Calculated properties

1. half-Heusler YbNiSb: r2SCAN meta-GGA largest atomic moment 0.51 μB, size of the spin polarisation at Fermi level 2 %
2. LaCo4B4 (P42/n): r2SCAN meta-GGA largest atomic moment 0.81 μB, magnetisation 0.36 T, size of the spin polarisation at Fermi level 91 %, lead of parallel spins over the best other order 18 meV per magnetic atom
3. CaRh (Pnma): r2SCAN meta-GGA (remark: the magnetic order is undecided) largest atomic moment 0.31 μB, magnetisation 0.07 T, size of the spin polarisation at Fermi level 8 %, lead of parallel spins over the best other order -1 meV per magnetic atom
4. Hf2PS (P-6m2, #187): r2SCAN meta-GGA largest atomic moment 0.12 μB, magnetisation 0.11 T, size of the spin polarisation at Fermi level 66 %, lead of parallel spins over the best other order 6 meV per magnetic atom
5. CaNi (R-3m): r2SCAN meta-GGA (remark: the magnetic order is undecided) largest atomic moment 0.17 μB, magnetisation 0.03 T, size of the spin polarisation at Fermi level 29 %, lead of parallel spins over the best other order -0.1 meV per magnetic atom
6. LiCaFeAs2 (P4/nmm, #129): r2SCAN meta-GGA largest atomic moment 2.38 μB, magnetisation 0.00 T, size of the spin polarisation at Fermi level 0.0 %, lead of parallel spins over the best other order -30 meV per magnetic atom
7. Li2UCl6 (P-31m, #162): r2SCAN meta-GGA (remark: the magnetic order is undecided) largest atomic moment 1.87 μB, magnetisation 0.11 T, lead of parallel spins over the best other order 0.0 meV per magnetic atom
8. Ca2La3Ge3 (P63/mcm): r2SCAN meta-GGA largest atomic moment 0.08 μB, size of the spin polarisation at Fermi level 49 %
9. Cs2PaCl6 (Fm-3m, #225): r2SCAN+rVV10 (remark: the magnetic order is undecided) largest atomic moment 0.92 μB, magnetisation 0.04 T, lead of parallel spins over the best other order 0.0 meV per magnetic atom
10. YCd2 (P6/mmm): r2SCAN meta-GGA (remark: the magnetic order is undecided) largest atomic moment 0.12 μB, magnetisation 0.03 T, size of the spin polarisation at Fermi level 25 %, lead of parallel spins over the best other order 3 meV per magnetic atom
11. NdCo2Ru2B4 (P-4, #81): r2SCAN+rVV10 (remark: 4f moments left out) largest atomic moment 0.81 μB, magnetisation 0.00 T, size of the spin polarisation at Fermi level 0.0 %, lead of parallel spins over the best other order -7 meV per magnetic atom
12. La2ScSi2 (P4/mbm, #127): r2SCAN+rVV10 largest atomic moment 0.14 μB, magnetisation 0.04 T, size of the spin polarisation at Fermi level 8 %
13. MgMnSeS (P4/nmm, #129): r2SCAN meta-GGA largest atomic moment 4.32 μB, magnetisation 0.00 T, lead of parallel spins over the best other order -71 meV per magnetic atom
14. RbMnCl3 (Pm-3m, #221): r2SCAN+U+rVV10 largest atomic moment 4.45 μB, magnetisation 0.00 T, lead of parallel spins over the best other order -43 meV per magnetic atom; vs measured: RbMnCl3 (phase not stated): ordered moment 3.9 μB (for Mn, 4.2 K, from (100)+(003)+(101) magnetic lines, neutron diffraction)
15. CoNi2BeSi2 (P-3m1, #164): r2SCAN meta-GGA largest atomic moment 0.79 μB, magnetisation 0.00 T, size of the spin polarisation at Fermi level 0.0 %, lead of parallel spins over the best other order -49 meV per magnetic atom
16. NaRhH3 (P6_3/mmc, #194): r2SCAN meta-GGA largest atomic moment 0.20 μB, magnetisation 0.00 T, size of the spin polarisation at Fermi level 0.0 %, lead of parallel spins over the best other order -5 meV per magnetic atom